tetragonal ScW5Pt2 (space group P4/mmm, No. 123) / GGA-PBE / formation energy: -0.18 eV/atom
monoclinic Ca3SnS5 (space group C2/m, No. 12) / r²SCAN / formation energy: -1.74 eV/atom
monoclinic PdUO4 (space group P21/c, No. 14) / r²SCAN / formation energy: -2.31 eV/atom
rhombohedral NiAuF6 (space group R-3, No. 148) / PBE+U / formation energy: -1.64 eV/atom
orthorhombic RbK3Mn3F11 (space group Amm2, No. 38) / r2SCAN+U / formation energy: -2.98 eV/atom
Li2SiF6 (space group P42/mnm) / HSE / formation energy: -3.27 eV/atom; vs experiment: Li2SiF6 (P321): formation enthalpy = -704.4 kcal/mol (298 K)
Li8O(AsO4)2 (space group P-1) / r²SCAN / formation energy: -2.00 eV/atom
ZrIn3 (space group I4/mmm) / r²SCAN / formation energy: -0.33 eV/atom
monoclinic KHSO4 (potassium acid sulfate) (space group P21, No. 4) / r2SCAN+rVV10 / formation energy: -1.70 eV/atom; vs experiment: KHSO4 (α, orthorhombic, Pbca): formation enthalpy = -1161 kJ/mol, or -1.719 eV/atom
CuPdF4 (space group P21) / r2SCANh / formation energy: -1.70 eV/atom
Hf3VTe2 (space group C2/m) / r2SCAN+rVV10 / formation energy: -0.46 eV/atom
CsCaYF6 (space group F-43m) / r²SCAN / formation energy: -4.01 eV/atom
rhombohedral Tl3SiTe3 (space group R-3, No. 148) / r²SCAN / formation energy: -0.31 eV/atom
orthorhombic CoVO4 (space group Imma, No. 74), without spin polarization / r2SCAN+U / formation energy: -1.75 eV/atom
hexagonal RbSc(SeO3)2 (space group P63mc, No. 186) / r²SCAN / formation energy: -1.89 eV/atom
trigonal Cs5Y3Cr2S10 (space group P-3m1, No. 164) / r2SCAN+rVV10 / formation energy: -1.76 eV/atom